DFT results

Task: estimate the PBEsol on HSE06 geometries result for the Si_Al–C_N center in 2H-AlN (charge +1, spin 1/2, about Cs symmetry, nucleus: Si with 3 N at 1.78 Å and 1 C at 1.82 Å, part of the defect, 1.82 Å from the atom with the most spin).
Answer: local spin population from Voronoi analysis 0.006 electrons

Task: estimate the r²SCAN on HSE06 geometries result for Ga on As's site next to N on As's site in zinc-blende GaAs [F-43m] (charge -1, spin 1/2, about C1 symmetry, nucleus: Ga with 3 As at 2.44 to 2.48 Å and 1 Ga at 2.50 Å, 2.5 Å from the atom with the most spin).
Answer: local spin population from Voronoi analysis 0.174 electrons

Q: What does r²SCAN on HSE06 geometries give for the F_i–Be_Si center in 4H-SiC (4H polytype, charge 0, spin 1/2, on the hexagonal site of Si, about Cs symmetry, nucleus: F with 1 C at 1.48 Å and 1 Be at 1.52 Å, part of the defect, 2.29 Å from the atom with the most spin)?
A: The local spin population from Voronoi analysis is 0.032 electrons.

Task: estimate the DD-PBE0 on HSE06 geometries result for an Au_Ti center in antiferrodistortive SrTiO3 (charge 0, spin 1/2, about C1 symmetry, nucleus: Ti with 6 O at 1.83 to 2.02 Å, 3.95 Å from the atom with the most spin) (remark: this charge is never the stable one; some of the distortion may be the host's own).
Answer: local spin population from Voronoi analysis 0.031 electrons